{"formula": "fluorinated m-HfO2(-111) (18.3 F/nm²)", "case": "one impact of a neutral 35 eV Ar atom, incident along the normal, aimed at a point 0.1 Å from the highest Hf atom, on a line that passes 0.54 Å from F 1.8 Å above the top and 0.10 Å from Hf at the top, slab at 0 K", "xc": "r2SCAN molecular dynamics", "remark": "one trajectory, not a mean", "maximum E_recoil over all F atoms of the slab [eV]": 19.20}